Computed values

compound & space group & case & theory & magnetic moment [μB/atom] \\
\hline
trigonal TaTi$_{2}$O$_{6}$ & #162 & ordering with P$\bar{3}$1m symmetry, 67% of pairs unlike & HSE & 0.11 \\